Calculated properties

According to r2SCAN ΔSCF on r2SCAN+rVV10 geometries, a Br atom (bonded to Si, and to Ir of the surface; one of 3 alike) of intact adsorbed SiBr4 on Ir(111), with a quarter layer of O in fcc hollows (2×2) (coverage 0.98 per nm²) (remark: its lab check passed, but had no case like this; at best metastable, as a reacted form is lower) has a core-level Br 3d5/2 binding energy (from the Fermi level, calibrated to one measured line) of 68.62 eV.